PBEsol gives a (100)-oriented surface of Pt5Ir4 (I4/mmm) (16.5 Å thick) an E_surf of 2.51 J/m2.
vdW-DF2 gives RhIr2La4 (C2/m) an electronic density of states near the Fermi level (within about 0.2 eV) of 0.621 states/eV per atom.
PBEsol gives an In_Ga center in AlGaCuHf (Pmmm) (1/8 substitution) a substitutional energy of 0.81 eV.
PBEsol predicts that YSc6N7 (Immm) has a formation energy from the elements of -2.01 eV/atom.
r2SCAN gives an atomically thin sheet of TaNaBr6 (C2/m) (2-layer-thick film) a CBM depth below vacuum of 4.95 eV.
r2SCAN predicts that the (10-10) surface of Ti2CSb (P63/mmc) (5.6 Å film) has an E_surf of 2.20 J/m2.
PET-OMat-S (machine-learned potential) gives a (11-20)-oriented surface of Cu6NiCo (R3m) (3.7 Å thick) an E_surf of 1.90 J/m2.
MS0 predicts that the (100) surface of MgCdZn3Te5 (Imm2) (6.6 Å film) has a calculated minimum vertical band gap of 1.890 eV.
HISS+SOC predicts that MgSbSe2Br (C2/m) has a calculated bandgap energy of 2.42 eV.
r2SCAN gives a neutral Vac_As center (site 1 of 2) in ordered In0.4Al0.6As0.8Sb0.2 (I-4m2) (vs. pure elements, 30 atoms/cell) a formation energy of 3.54 eV.
SevenNet-l3i5 (machine-learned potential) gives RuMnBaP2 (I-4m2) an incompressibility of 77 GPa.
vdW-DF-cx gives a neutral La_i center in IrLaSr (P3m1) (27 atoms per supercell) an electronic density of states near the Fermi level (within about 0.4 eV) of 0.627 states/eV per atom.
r2SCAN predicts that the (100) surface of TiMo6 (Fmmm) (7.8 Å film) has a mean NN distance of 2.560 Å, a film thickness measured between the outermost atomic centers of 6.223 Å and a shortest interatomic contact of 2.442 Å.
HISS predicts that a (110)-oriented surface of orthorhombic Mo2C (3.7 Å thick) has a vacuum work function of 3.51 eV. In experiments on Mo2C (phase not stated), the work function is 4.74 eV.
r2SCAN gives a Si_P center in chalcopyrite CdGeP2 (I-42d) (x_Si = 6.25%) a net μ_spin per cell of 1 μB and a maximum local spin moment of 0.243 μB.
r2SCAN+D3(BJ) predicts that a Ge_As center (site 1 of 2) in Al7P5As2 (R3m) (1/8 substitution) (remark: doubtful: the moment doesn't fit the electron count, so bands are partly filled on this k-mesh) has a net μ_spin per cell of 0.556 μB and a maximum local spin moment of 0.128 μB.
HSE12 gives an atomically thin sheet of Ga5InSe2S4 (Cm) (2-layer-thick film) a calculated bandgap energy of 2.81 eV.
BEEF-vdW predicts that a neutral Vac_Mo center (site 1 of 2) in Mo2W3TaN6 (Cm) (vs. pure elements, 36 atoms/cell) (remark: doubtful: it includes the strain energy of another functional's geometry) has a formation energy of -2.28 eV.
optB88-vdW gives a neutral Se_i center in Pt3Zr2S5Se5 (P3m1) (vs. pure elements, 45 atoms/cell) (remark: doubtful: it includes the strain energy of another functional's geometry) a formation energy of 1.95 eV.
r2SCAN predicts that the (110) surface of RhCu8 (I4/mmm) (21.5 Å film) has an electronic density of states near the Fermi level (within about 0.2 eV) of 0.433 states/eV per atom.
TASK gives H2InAsO5 (P-1) a calculated largest energy gap near the Fermi level of 4.346 eV and a calculated electronic gap between occupied and empty levels of 4.346 eV.
LDA predicts that ordered In0.2Al0.8As0.4Sb0.6 (Cm) (remark: doubtful: it includes the strain energy of another functional's geometry) has a formation energy from the elements of -0.26 eV/atom.
HSE06 predicts that N substituting for C (site 2 of 2) in Ti4GaC3 (P63/mmc) (5.56% N) has an electronic density of states near the Fermi level (within about 0.4 eV) of 0.197 states/eV per atom.
r2SCAN gives TaTi5 (P-62m) a cell length a of 5.076 Å and a unit-cell parameter c of 4.702 Å.
r2SCAN gives an O_C center in AlZr3C2 MAX phase (1/12 substitution) a cell length a of 3.331 Å, a unit-cell parameter c of 19.82 Å, an average distance from the impurity site to the 6 nearest atoms of 2.346 Å and a per-atom volume change ΔV/V_0 of -0.837 %.
HSE06 predicts that the (10-11) surface of Ta6Al7 (R-3m) (8.7 Å film) has a vacuum work function of 3.98 eV.
HSE06 gives Si substituting for As (site 1 of 5) in Ga3Al2As5 (Cm) (1 in 15) a calculated largest energy gap near the Fermi level of 1.489 eV and a calculated electronic gap between occupied and empty levels of 0.000 eV. In the lab, Al0.40Ga0.60As (alloy, F-43m) shows a band gap of 1.92 eV (film, 296 K, band-edge photoluminescence peak energy, composition by AES).
HSE06 predicts that a (110)-oriented surface of Sr2OTe (Cmcm) (4.1 Å thick) has a calculated bandgap energy of 2.58 eV.
r2SCAN+SOC gives a (110)-oriented surface of In3Pt2Sr (Cmcm) (20.2 Å thick) a vacuum work function of 2.41 eV.
HSE06 gives the (100) surface of In2Al3P2As3 (C2) (4.5 Å film) a calculated minimum vertical band gap of 0.992 eV.
HSE06 gives a neutral In vacancy (site 4 of 6) in In6AlP2As5 (Cm) (42-atom cell) a calculated largest energy gap near the Fermi level of 0.417 eV and a calculated electronic gap between occupied and empty levels of 0.000 eV.
PBEsol gives In4GaAsSb4 (R3m) a lowest ω_opt(Γ) (< 0 if imaginary) of 25.68 cm⁻¹.